Computed values

Compound & Space group & Case & Functional & Remark & Result \\
\hline
BaC4Mg3O12 & R32, No. 155 & O_{i}, at the chemical potential limit most favorable to the defect & r²SCAN with HSE06 band edges & further charges may be stable & defect formation energy at the valence band maximum (q = 0) 3.17 eV; defect formation energy at the valence band maximum (q = -1) 5.71 eV; defect formation energy at the valence band maximum (q = -2) 8.76 eV \\
Pb9O4Br10 & P4/n & (100) surface, ending in Pb over Br, from the bulk band edges & r²SCAN+rVV10 & - & VBM depth below vacuum 6.46 eV \\
β-germanium disulphide & - & As_{Ge}, 4e site, x = 0.34, y = 0.5, z = 0.7, in the growth limit that most favours the defect & r²SCAN+rVV10 with HSE06 band edges & - & defect formation energy at the valence band maximum (q = +1) -0.62 eV; defect formation energy at the valence band maximum (q = 0) 1.00 eV; defect formation energy at the valence band maximum (q = -1) 3.16 eV \\
zirconium(IV) silicate (ZrSiO4) & I41/amd, No. 141 & F_{O}-P_{Si} complex & DFT-r2SCAN & - & (+2/0) level relative to the valence band maximum 3.03 eV \\